{"compound": "TiSi3C4", "space_group": "R3m, #160", "method": "PBEsol", "atomic volume [A^3/atom]": 10.9}
{"compound": "Li2BeSnTe4", "space_group": "I-4, #82", "method": "r2SCAN", "heat of formation [eV/atom]": -0.65}
{"compound": "GdVO4", "space_group": "P4/nbm, #125", "system": "-2% uniaxial deformation along [110]", "method": "PBEsol+U", "maximum atom-resolved spin moment [μB]": 6.848}
{"compound": "InSe", "space_group": "C2/m, #12", "system": "-4.5% uniaxial deformation along [001]", "method": "HSE06+D3", "calculated electronic band gap [eV]": 1.79, "experimental value": "unstrained InSe (γ (InSe-I)): band gap = 1.27 eV (298 K)"}
{"compound": "Hg2Zn", "space_group": "P-3m1, #164", "method": "HSE06", "calculated electronic band gap [eV]": 0.00}
{"compound": "Ta2O5", "space_group": "Pmmn, #59", "system": "-1.5% uniaxial deformation along [010]", "method": "PET-OMAD-S (machine-learned potential)", "remark": "doubtful", "energy relative to the unstrained structure [meV per atom]": 2.458, "σ (uniaxial, tension positive) [GPa]": -3.686}
{"compound": "V5Pd", "space_group": "Cmmm", "system": "at 3 GPa", "method": "MEAM (force field)", "remark": "doubtful: it relaxed to a cell whose proportions differ from the given one's by over 8%", "lowest zone-centre optic mode frequency (negative when imaginary) [cm⁻¹]": 141.4}
{"compound": "Na2Pd3O4", "space_group": "Immm, #71", "system": "+2% uniaxial deformation along [001]", "method": "BLYP", "energy relative to the unstrained structure [meV per atom]": 1.294, "σ (uniaxial, tension positive) [GPa]": 1.776}
{"compound": "TiMoSi4C6", "space_group": "Pmm2, #25", "method": "PBEsol", "bulk modulus K [GPa]": 214}
{"compound": "LaYGa2", "space_group": "Amm2, #38", "method": "HSE06", "DOS near EF (about ±0.2 eV) [states/eV per atom]": 0.472, "⟨vF⟩ [10⁵ m/s]": 3.111}
{"compound": "K2Ba2BiSb", "space_group": "P-4m2, #115", "method": "r²SCAN+D3(BJ)-ATM", "atomic volume [A^3/atom]": 47.0}
{"compound": "MgBeZn2Te4", "space_group": "R3m, #160", "system": "biaxially strained by -2.4% in the (10-10) plane", "method": "HSE06", "calculated minimum vertical band gap [eV]": 2.602, "energy relative to the unstrained structure [meV per atom]": 9.446, "direction-averaged in-plane stress σip (positive for tension) [GPa]": -2.260}